PET-OMat-S (machine-learned potential) run on tetragonal BeAg2SnTe4 (space group I-42m) finished: lowest optical phonon frequency at Γ (imaginary shown as negative) = 42.86 cm^-1, directionally averaged lattice thermal conductivity κL at 300 K = 2.099 W m⁻¹ K⁻¹, in-plane (⊥ c) lattice thermal conductivity at 300 K = 2.239 W m⁻¹ K⁻¹, c-axis phonon thermal conductivity κph at T = 300 K = 1.818 W m⁻¹ K⁻¹, directionally averaged lattice thermal conductivity at 300 K without isotope scattering = 2.115 W m⁻¹ K⁻¹
DFT-HSE06 run on HfGe (space group P63/mmc), started as wurtzite finished: electronic DOS in a window of about ±0.2 eV centered on the Fermi energy = 0.129 states/eV per atom
TPSS run on hexagonal molybdenum dinitride (MoN2) (space group P-6m2), (0001) plane strained biaxially by +2.25%, remaining dimensions unchanged finished: calculated band gap = 0.76 eV
PBEsol+DMFT run on tetragonal Ta3Cr (space group P4/mmm), fixed Ta3W cell finished: calculated band gap = 0.00 eV
GW (G0W0@HSE06) run on ZnHgSe2 (space group Cmmm) finished: calculated band gap = 1.21 eV
r²SCAN-L run on infinite-layer SrCuO2 (space group P4/mmm) finished: electronic DOS in a window of about ±0.2 eV centered on the Fermi energy = 0.186 states/eV per atom, mean Fermi velocity ⟨vF⟩ = 6.531 10⁵ m/s
DFT-HSE06 run on orthorhombic W3Al5 (space group Pmmm) finished: calculated band gap = 0.00 eV
TM run on tetragonal RhPd5 (space group P4/mmm), -1% (100) biaxial strain finished: electronic DOS in a window of about ±0.2 eV centered on the Fermi energy = 1.968 states/eV per atom, E(ε) − E(0) = 2.976 meV atom⁻¹, mean biaxial stress (tension positive) = -3.150 GPa
DFT (LDA) run on tetragonal CsIn2NbTe4 (space group I-42m) finished: calculated band gap = 1.22 eV
PET-MAD-S 1.6 (machine-learned potential) run on RbNaCdSnCl6 (space group R3) finished: lowest optical phonon frequency at Γ (imaginary shown as negative) = 36.84 cm^-1
DFT-PBEsol run on rhombohedral Cd3Be2S4Se (space group R3m) finished: incompressibility = 65 GPa
DFT-HSE06 run on triclinic Ta4Hf3NbC4 (space group P1) finished: electronic DOS in a window of about ±0.4 eV centered on the Fermi energy = 0.346 states/eV per atom, E_mix (ref. TaNbC and TaHfC, both C2/m) = 3.765 meV atom⁻¹